First-principles data

rev-vdW-DF2//r2SCAN+rVV10 predicts that the reaction SiH3CH3(g) + H* → SiH2CH3* + H2(g) (exchange with a surface group; the two bonds swap partners) at a surface Si atom on (111) face of silicon capped with hydrogen atoms (periodic surface cell, 1.15 nm²) (remark: not checked against measurements) has an adsorption energy of the reactant before it reacts (negative values mean binding) of -0.18 eV, an energy of reaction between isolated reactants and isolated products of -0.26 eV, a reaction energy excluding product desorption (separated reactants to adsorbed products) of -0.30 eV and a desorption energy of the gaseous product of 0.04 eV.
HSE06-D3(BJ)//r2SCAN+rVV10 with a ωB97M-V cluster correction gives the reaction N-H* + As(NMe2)3 → N-As(NMe2)2* + HNMe2 (first ligand exchange) on β-Si3N4(0001) with 6.0 NH2 and 6.0 NH per nm² (1.50 nm² cell) (remark: not checked against measurements) a ΔE_ads of the pre-reaction complex (negative when bound) of -0.69 eV, an E(separated products) − E(separated reactants) of -0.62 eV and an energy change on going from infinitely separated reactants to surface-bound products, before any desorb of 0.65 eV.
rev-vdW-DF2//r2SCAN+rVV10 gives the reaction O-P(NMe2)2* + H2O → O-P(NMe2)(OH)* + HNMe2 (co-reactant's ligand exchange; following O-H* + P(NMe2)3 → O-P(NMe2)2* + HNMe2; the grafted P is bonded to one O of the surface) on hydroxylated α-cristobalite SiO2(101) (single silanols, 4.9 OH/nm²) (slab area 1.63 nm² per cell) (remark: not checked against measurements) a ΔE_ads of the pre-reaction complex (negative when bound) of -0.76 eV, an E(separated products) − E(separated reactants) of -0.03 eV, an energy change on going from infinitely separated reactants to surface-bound products, before any desorb of -0.79 eV and a desorption energy of the gas-phase product of 0.76 eV.
ωB97M-V//r2SCAN+rVV10 predicts that the ligand transfer F* + TiCl4 → Cl* + TiFCl3, which hands Cl to a top Al atom (originally bonded to 5 F) on AlF3 in the amorphous phase (1.39 nm^2 surface supercell) (remark: not checked against measurements; one site of one small amorphous model) has a ΔE_ads before reaction (negative if bound) of -0.80 eV, an E_rxn, isolated reactants to isolated products of 0.06 eV, an E(adsorbed products) − E(separated reactants) of -0.99 eV and a product desorption energy of 1.04 eV.
rev-vdW-DF2//r2SCAN+rVV10 predicts that the reaction InCH3(g) + H* → InH(CH3)* (insertion in a surface bond) at a surface N atom on hydrogen-terminated GaN(000-1) surface (H-covered to 0.75 monolayer, 1.05 nm² periodic surface cell) (remark: not checked against measurements) has an adsorption energy of the reactant before it reacts (negative values mean binding) of -1.07 eV and an E(product) − E(separated reactants) of -0.64 eV.
RPBE//r2SCAN+rVV10 gives the reaction O-AlEt2* + H2O2 → O-AlEt(OEt)* + H2O (oxidant's insertion; following O-H* + AlEt3 → O-AlEt2* + C2H6; the grafted Al is bonded to one O and one OH of the surface) on α-phase Al2O3(0001) surface after hydroxylation, with an areal density of bridging OH of 15.3 nm⁻² (periodic surface cell, 1.37 nm²) (remark: not checked against measurements) an adsorption energy of the reactant before it reacts (negative values mean binding) of -0.30 eV, an energy of reaction between isolated reactants and isolated products of -4.06 eV, a reaction energy excluding product desorption (separated reactants to adsorbed products) of -4.16 eV and a desorption energy of the gaseous product of 0.10 eV.
rev-vdW-DF2//r2SCAN+rVV10 gives the reaction SbH3(g) → SbH2* + H* (dissociative adsorption; SbH2 goes to the Ga atom and H to the P atom) at two bonded surface atoms (bare Ga and bare P) on clean (110) surface of GaP (slab area 1.25 nm² per cell) (remark: not checked against measurements) a ΔE_ads of the pre-reaction complex (negative when bound) of -0.65 eV and an E(product) − E(separated reactants) of -1.05 eV.
HSE06-D3(BJ)//r2SCAN+rVV10 predicts that the reaction Si3H8(g) → SiH(SiH3)2* + H* (dissociative adsorption; SiH(SiH3)2 goes to the Sn atom and H to the Ge atom) at neighbouring atoms of two dimers in one row (bare Ge and bare Sn) on clean Ge(001)-2×1 (2.56 nm² cell) (remark: not checked against measurements) has an adsorption energy of the reactant before it reacts (negative values mean binding) of -1.06 eV.
r2SCAN+rVV10 predicts that the ligand transfer F* + CCl4 → Cl* + CFCl3, which hands Cl to a top Hf atom (originally bonded to 6 F) on HfF4 in the amorphous phase (1.39 nm^2 surface supercell) (remark: not checked against measurements; one site of one small amorphous model) has a ΔE_ads before reaction (negative if bound) of -0.49 eV, an E_rxn, isolated reactants to isolated products of -0.08 eV, an E(adsorbed products) − E(separated reactants) of -0.33 eV and a product desorption energy of 0.25 eV.
RPBE//r2SCAN+rVV10 gives the reaction Cr(CO)6 → Cr(CO)5* + CO (neutral ligand's displacement) on hydroxylated HfO2 (monoclinic) (-111), 2.3 terminal + 2.3 bridging OH/nm^2 (periodic surface cell, 1.31 nm²) (remark: not checked against measurements; a more strongly bound state lies off this path) an adsorption energy of the reactant before it reacts (negative values mean binding) of 0.50 eV.
RPBE//r2SCAN+rVV10 predicts that the etch step (*Ge)(*GeH)2GeBr + HF(g) → (*Ge)(*GeH)GeBrF + *GeH2 (HF breaking the Ge-Ge chain bond) on H-Ge(110) surface with each top Ge atom singly terminated (supercell cross-section 1.36 nm²) (remark: not checked against measurements) has a ΔE_ads prior to reaction (< 0 when bound) of -0.12 eV, an energy change on forming the product from the separated reactants of 1.48 eV and a reaction energy ΔE at the best site identified (product minus isolated reactants) of 1.41 eV.
HSE06-D3(BJ)//r2SCAN+rVV10 gives the reaction H2S(g) → SH* + H* (dissociative adsorption; SH goes to the Ga atom and H to the Sb atom) at two bonded surface atoms (bare Ga and bare Sb) on bare GaSb(110) surface (periodic surface cell, 1.58 nm²) (remark: not checked against measurements) an adsorption energy of the reactant before it reacts (negative values mean binding) of -0.89 eV and an E(product) − E(separated reactants) of -0.88 eV.
r2SCAN+rVV10 gives the reaction O-GaEt2* + O3 → O-GaEt(OOOEt)* (oxidant's insertion; following O-H* + GaEt3 → O-GaEt2* + C2H6; the grafted Ga is bonded to one O and one OH of the surface) on hydroxylated β-Ga2O3(010), with 5.8 terminal OH and 5.8 bridging OH per nm² (1.37 nm² cell) (remark: not checked against measurements; an electron probably moves on adsorption; its electronic state is in doubt; the surface has already gained unpaired spins) an adsorption energy of the reactant before it reacts (negative values mean binding) of -1.51 eV.
RPBE//r2SCAN+rVV10 predicts that the reaction H2O(g) + CH3* → OH* + CH4(g) (exchange with a surface group; the molecule's H atom bonds to the surface group's C atom, and the rest of the molecule stays on the surface) at a surface In atom on otherwise unpassivated InN(11-20) surface (H bonded to a neighbouring N, A = 1.40 nm² per cell) (remark: not checked against measurements) has an adsorption energy of the reactant before it reacts (negative values mean binding) of -0.74 eV and an energy of reaction between isolated reactants and isolated products of -0.19 eV.